Computed values

DFT (PBEsol) predicts that AlBN2 (space group P3m1) (-3% uniaxial strain along [11-20], other dimensions held) has an electron band mass of 0.49 m₀.